Calculations on a surface Co atom (bonded to 9 Co, and to Mo of the adsorbate; 0.2 Å below the adsorbate-free surface's top heavy atom) beside the adsorbed product of the step MoOCl4 → MoOCl3* + Cl* on bare Co(0001) (coverage 1.19 per nm²) with PBEsol ΔSCF on r2SCAN+rVV10 geometries (remark: its lab check passed, but had no case like this; its calibration, in a metal, may not carry over; the product may have lower forms; about the mean of a spin-split line) yield a Co 2p3/2 core-level binding energy (CLBE, Fermi-level reference, aligned to one measured peak) of 778.49 eV.
With r2SCAN ΔSCF on r2SCAN+rVV10 geometries, we obtain for a surface Co atom (bonded to 7 Si, and to Cl of the adsorbate; 0.5 Å below the adsorbate-free surface's top heavy atom) beside reacted InCl3 (split into Cl2In (on Co and Si) and Cl (on Co and Si)) on bare CoSi2(111), ending in a Si-Co-Si trilayer (coverage 0.91 per nm²) (remark: its lab check passed, but had no case like this; its calibration, in a metal, may not carry over; other products may be lower) a Co 2p3/2 core-level binding energy (CLBE, Fermi-level reference, aligned to one measured peak) of 778.31 eV.
With PBEsol ΔSCF on r2SCAN+rVV10 geometries, we obtain for a Co atom (bonded to 7 C) of gaseous dicarbonyl(cyclopentadienyl)cobalt (CoCp(CO)2) (molecule in vacuo) (remark: its calibration, in a metal, may not carry over; less sure for a transition metal in a compound) a Co 2p3/2 core ionization energy (vacuum-level reference, calibrated using one measured peak) of 786.43 eV.
With RPBE ΔSCF on r2SCAN+rVV10 geometries, we obtain for a Co atom (bonded to 7 C, and to Si and Ti of the surface) of intact adsorbed CoCp(CO)2 on bare C54-TiSi2(001) (coverage 0.64 per nm²) (remark: its lab check passed, but had no case like this; the thin slab distorts; the surface is metastable, as it has a lower form; its calibration, in a metal, may not carry over; at best metastable, as a reacted form is lower; a bond of the surface opens; less sure for a transition metal in a compound) a Co 2p3/2 core-level binding energy (CLBE, Fermi-level reference, aligned to one measured peak) of 779.39 eV.
Calculations on a Co atom (in C6H5CoO; bonded to 6 C, and to 3 W of the surface) of reacted CoCp(CO)2 (split into C6H5CoO (on W) and CO (on W)) on bare W(110) surface (adsorbed at an areal density of 0.88/nm²) with PBEsol ΔSCF on r2SCAN+rVV10 geometries (remark: its lab check passed, but had no case like this; its calibration, in a metal, may not carry over; other products may be lower; less sure for a transition metal in a compound) yield a Co 2p3/2 core-level binding energy (CLBE, Fermi-level reference, aligned to one measured peak) of 778.92 eV.